DFT results

- hcp yttrium: revPBE c-axis resistivity–mean free path product 6.507 10⁻¹⁶ Ω m²
- hexagonal Ti2Ga (P63/mmc, #194): PBE c-axis resistivity–mean free path product 6.266 10⁻¹⁶ Ω m²
- VP2 (P6/mmm): PBEsol c-axis resistivity–mean free path product 4.188 10⁻¹⁶ Ω m²
- β-molybdenum diboride (R-3m, #166): PBEsol c-axis resistivity–mean free path product 6.622 10⁻¹⁶ Ω m²
- Ni2Ge3 (P-3m1): PBEsol c-axis resistivity–mean free path product 8.378 10⁻¹⁶ Ω m²
- tetragonal CaCu2Ge2 (I4/mmm, #139): PBEsol c-axis resistivity–mean free path product 9.337 10⁻¹⁶ Ω m²
- hexagonal tantalum monocarbide (TaC) (P-62m, #189), on the lattice of TaN: PBE c-axis resistivity–mean free path product 9.467 10⁻¹⁶ Ω m²
- trigonal germanium(IV) selenide (GeSe2) (P-3m1, #164), on the lattice of TiSe2: PBE+D3(BJ) c-axis resistivity–mean free path product 45.86 10⁻¹⁶ Ω m²
- hcp ruthenium metal: PBE c-axis resistivity–mean free path product 3.791 10⁻¹⁶ Ω m²
- rhombohedral TiCuRu2 (R3m, #160): PBEsol c-axis resistivity–mean free path product 12.23 10⁻¹⁶ Ω m²
- rhombohedral NiAl4 (R-3m, #166): PBE c-axis resistivity–mean free path product 7.537 10⁻¹⁶ Ω m²
- tetragonal ZrRuNiSi2 (I-4m2, #119): PBE c-axis resistivity–mean free path product 8.943 10⁻¹⁶ Ω m²
- CaSi2 (I4/mmm): PBEsol c-axis resistivity–mean free path product 21.50 10⁻¹⁶ Ω m², ΔE relative to R-3m (form 1) 165.8 meV per atom
- trigonal Ta2TiC3 (P-3m1, #164), on the lattice of Hf2TiC3: PBE c-axis resistivity–mean free path product 9.347 10⁻¹⁶ Ω m²
- tetragonal YNi2Ge2 (I4/mmm, #139): PBEsol c-axis resistivity–mean free path product 9.164 10⁻¹⁶ Ω m²
- tetragonal YOs2Si2 (I4/mmm, #139): PBE c-axis resistivity–mean free path product 9.120 10⁻¹⁶ Ω m²
- rhombohedral Nb3CN (R3m, #160): PBEsol c-axis resistivity–mean free path product 9.334 10⁻¹⁶ Ω m²
- tetragonal TlCd (P4/mmm, #123): PBEsol c-axis resistivity–mean free path product 7.828 10⁻¹⁶ Ω m²
- AlB2-type titanium diboride (P6/mmm, #191): PBE c-axis resistivity–mean free path product 27.00 10⁻¹⁶ Ω m²
- trigonal ZrNb2C3 (P-3m1, #164): PBEsol c-axis resistivity–mean free path product 11.28 10⁻¹⁶ Ω m²
- TaNbWC3 (I4mm): PBE c-axis resistivity–mean free path product 10.91 10⁻¹⁶ Ω m²
- tetragonal BaRu2P2 (I4/mmm, #139), on the lattice of BaRu2As2: PBE c-axis resistivity–mean free path product 31.37 10⁻¹⁶ Ω m²
- hexagonal beryllium (Be) (P63/mmc, #194), at 16 GPa: PBE c-axis resistivity–mean free path product 24.71 10⁻¹⁶ Ω m²
- tetragonal YCo2Ge2 (I4/mmm, #139): PBEsol c-axis resistivity–mean free path product 10.05 10⁻¹⁶ Ω m²